Computed values

Co(CH₃)Cl adsorbed on the Al/Co termination of CoAl(110) by rev-vdW-DF2 -> minimum bond length from adsorbed-species cobalt to surface aluminum 2.29 Å, minimum Co-Co bond length between adsorbate and surface 2.47 Å, minimum bond length from adsorbed-species carbon to surface cobalt 2.07 Å, minimum bond length from adsorbed-species chlorine to surface cobalt 2.28 Å, intramolecular Co–C bond length of the adsorbed species 2.02 Å, intramolecular Co–H bond length of the adsorbed species 1.66 Å